{"compound": "Mo5Nb2Ta", "space_group": "#139", "system": "-1.5% equibiaxial strain in (001)", "method": "HSE12+SOC", "average volume per atom [Å³ per atom]": 15.8}
{"compound": "RbNbS2", "space_group": "P-6m2", "method": "SCAN", "theoretical direct band gap [eV]": 1.237}